First-principles data

Calculations on ordered Ga0.8Al0.2As0.2P0.8 (space group Imm2) with DFT (PBEsol) yield a directionally averaged hole effective mass (harmonic mean) of 0.223 mₑ.
With rSCAN, we obtain for La2NiZnO6 (space group R-3) (remark: doubtful) a directionally averaged hole effective mass (harmonic mean) of 1.173 mₑ.
With r2SCAN meta-GGA, we obtain for CsSrCO3F (space group P-6m2) (-3% biaxial strain in the (11-20) plane) (remark: doubtful) a directionally averaged hole effective mass (harmonic mean) of 2.099 mₑ.
Calculations on Sn3SiO8 (space group I-42m) (on the lattice of Zr3SiO8) with vdW-DF (remark: doubtful) yield a directionally averaged hole effective mass (harmonic mean) of 4.808 mₑ.
With r2SCAN meta-GGA, we obtain for Ca2Ta2O7 (space group Fd-3m) (+2% biaxial strain in the (001) plane, other dimensions held) a directionally averaged hole effective mass (harmonic mean) of 1.797 mₑ, an E_strain of 11.46 meV/atom and an average in-plane stress (σ_xx + σ_yy)/2 (tensile > 0) of 7.228 GPa.
With LAK, we obtain for HgN4H8Cl2 (space group C2/m) a directionally averaged hole effective mass (harmonic mean) of 1.966 mₑ.
With DFT-LDA, we obtain for Na3BrI2 (space group Cm) (P1 site ordering) (remark: doubtful) a directionally averaged hole effective mass (harmonic mean) of 1.314 mₑ.
With DFT (PBEsol), we obtain for ordered Mg0.25Cd0.75Te (space group P-4m2) a directionally averaged hole effective mass (harmonic mean) of 0.210 mₑ, a modulus of rigidity (Hill average) of 13.44 GPa, an aggregate Young's modulus Y (VRH) of 36.27 GPa, a C11 of 62.56 GPa and a C12 of 24.19 GPa.
With MS1, we obtain for ordered Mg0.4Zn0.6S (space group I-4m2) (using the Mg2Cd3S5 cell parameters) a directionally averaged hole effective mass (harmonic mean) of 0.559 mₑ.
With r2SCAN meta-GGA, we obtain for cooperite (PtS) (ε_biax = +1.5% in the (001) plane, all other strains zero) (remark: doubtful) a directionally averaged hole effective mass (harmonic mean) of 0.495 mₑ.
With rVV10, we obtain for C18H16Cl2N4O2S2 (space group P-1) (remark: doubtful) a directionally averaged hole effective mass (harmonic mean) of 8.307 mₑ.
Calculations on Pb2CaB6O12 (space group R-3) (-2.25% biaxial strain parallel to (0001)) with DFT-LDA yield a directionally averaged hole effective mass (harmonic mean) of 1.528 mₑ.
Calculations on SrHfN2O8 (space group P-3) with MGGAC (remark: doubtful) yield a directionally averaged hole effective mass (harmonic mean) of 1.777 mₑ.
Calculations on AgAuCl4 (space group C2/m) (using the AgAuBr4 cell parameters) with rev-vdW-DF2 (remark: doubtful) yield a directionally averaged hole effective mass (harmonic mean) of 1.632 mₑ.
Calculations on ordered PbS0.2Te0.8 (space group R-3m) (+2.25% biaxial strain parallel to (11-20)) with DFT (PBEsol) yield a directionally averaged hole effective mass (harmonic mean) of 0.119 mₑ, an E_strain of 8.331 meV/atom and an average in-plane stress (σ_xx + σ_yy)/2 (tensile > 0) of 1.815 GPa.
With r2SCAN+D3(BJ), we obtain for SiH8 (space group I-4m2) (under an applied pressure of 1 GPa) a directionally averaged hole effective mass (harmonic mean) of 2.164 mₑ.
Calculations on C8H8N2O2 (space group C2/c) with rVV10 (remark: doubtful) yield a directionally averaged hole effective mass (harmonic mean) of 3.830 mₑ.
With r2SCAN+rVV10, we obtain for Nb2O5 (space group P-1) (at 8 GPa) a directionally averaged hole effective mass (harmonic mean) of 1.076 mₑ.
With r2SCAN meta-GGA, we obtain for ordered Zn0.4Cd0.6Se0.1S0.1Te0.8 (space group P1) (ε_biax = +1% in the (001) plane, all other strains zero) a directionally averaged hole effective mass (harmonic mean) of 0.232 mₑ, an E_strain of 1.633 meV/atom and an average in-plane stress (σ_xx + σ_yy)/2 (tensile > 0) of 1.006 GPa.
With WC, we obtain for BaSBr (space group C2/m) a directionally averaged hole effective mass (harmonic mean) of 2.741 mₑ.
Calculations on C26H26Br2N2O3 (space group P-1) with HISS (remark: doubtful) yield a directionally averaged hole effective mass (harmonic mean) of 2.080 mₑ.
With DFT-LDA, we obtain for C10H8N2 (space group P21/c) (remark: doubtful) a directionally averaged hole effective mass (harmonic mean) of 3.159 mₑ.
With r2SCAN+rVV10, we obtain for C26H10F4S4 (space group P21/c) (at 2 GPa) (remark: doubtful: the k-points may have missed a band edge, or a crossing of bands) a directionally averaged hole effective mass (harmonic mean) of 4.110 mₑ.
With r2SCAN meta-GGA, we obtain for C4H7BrAtNS2 (space group Cc) (remark: doubtful) a directionally averaged hole effective mass (harmonic mean) of 5.246 mₑ.
Calculations on LiZrRhSi (space group F-43m) with DFT-LDA (remark: doubtful) yield a directionally averaged hole effective mass (harmonic mean) of 0.929 mₑ.
With r2SCAN meta-GGA, we obtain for KYS2 (space group P6_3/mmc) a directionally averaged hole effective mass (harmonic mean) of 0.724 mₑ, a modulus of rigidity (Hill average) of 29.86 GPa, an aggregate Young's modulus Y (VRH) of 73.89 GPa, a C11 of 95.48 GPa and a C12 of 29.26 GPa.
With EV93, we obtain for RbTaP2O8 (space group C2/m) (+1% [001] uniaxial strain) (remark: doubtful) a directionally averaged hole effective mass (harmonic mean) of 3.844 mₑ.
With rev-vdW-DF2, we obtain for S8O (space group Pca2_1) (under an applied pressure of 6 GPa) (remark: doubtful) a directionally averaged hole effective mass (harmonic mean) of 1.131 mₑ.
With r2SCAN+D3(BJ), we obtain for C16H11ClO (space group P1) (under uniaxial strain of +2.25% in the [010] direction, other dimensions fixed) a directionally averaged hole effective mass (harmonic mean) of 2.883 mₑ, an E_strain of 0.278 meV/atom and a tension-positive uniaxial stress of 0.397 GPa.
With TM, we obtain for ordered RbSr0.5Ca0.5As0.5P0.5 (space group Pm) (+1.5% [100] uniaxial strain) a directionally averaged hole effective mass (harmonic mean) of 1.125 mₑ.
With mTASK, we obtain for Al3B2P3As2 (space group R3m) a directionally averaged hole effective mass (harmonic mean) of 0.360 mₑ.
Calculations on KNaTl2Cl8 (space group I-4) (-3% uniaxial strain along [100], other dimensions held) with DFT (PBEsol) (remark: doubtful) yield a directionally averaged hole effective mass (harmonic mean) of 1.928 mₑ.